Simulation summary

Within transition-state theory on optB88-vdW//r²SCAN+rVV10, the reaction [C4H7O2]* + HfCl4 → Cl* + [C4H7O2]HfCl3* at a full inhibitor layer of butanoic acid (bound by nPrCOOH + OH* → C4H7O2* + H2O; 5.0 per nm²) on amorphous HfO2 with 6.7 OH per nm² (1.19 nm² cell, gas at 10 Pa) (remark: not checked against measurements; a higher saddle may lie on the way; an unconfirmed saddle; one patch of a glass that a learned potential made; with estimated vibrations) is found to have a log10 of the rate constant from the adsorbed state in s⁻¹ at 250 °C of 5.1.